Calculated properties

Compound	Case	Method	Remark	log10(reaction probability per collision from the gas) at 300 °C, site blocking by the layer ignored
reaction Ru(EtCp)2* → Ru(cyclo[C(CH2CH3)CCHCHCH])(EtCp)* + H* on Ru(10-15) precovered with 5.9 NH per nm²	1.69 nm² surface supercell	harmonic transition-state theory on rev-vdW-DF2	this method missed its lab check on clean surfaces' barriers; the layer rearranges into a higher form than its reference, and a lower one may exist; the search may have missed a lower arrangement of the layer; the barrier may be too low, as DFT didn't follow the whole path; may be too fast, as any rise to the separated fragments isn't counted	0.0